crystal & case & theory & remark & result \\
\hline
vacant O site near the interface of SiO2 on the (001) surface of Si0.75Ge0.25 strained to Si & 5.6 angstroms inside the SiO2 (amorphous) from interface 1 & TASK & one site in one model; shallow levels aren't counted & thermodynamically stable charge state for all Fermi levels in the Si0.75Ge0.25 gap 0.00 e \\
baddeleyite-type hafnium(IV) oxide & defect pair of Al substituting for Hf and Ta substituting for Hf, charge -1, spin 1/2, about C1 symmetry, nucleus: O with 1 Al at 2.10 Å, 2 Hf at 2.15 to 2.36 Å and 1 Ta at 2.23 Å, 2.23 Å from the atom with the most spin & DD-PBE0 on HSE06 geometries & - & ¹⁷O isotropic hyperfine coupling constant 0.36 MHz; electron–nuclear dipolar coupling constant T for ¹⁷O (A∥ = A_iso + 2T) -3.50 MHz; ¹⁷O nuclear quadrupole coupling e²Qq/h 1.66 MHz; net spin within the atom's Voronoi cell 0.031 electrons \\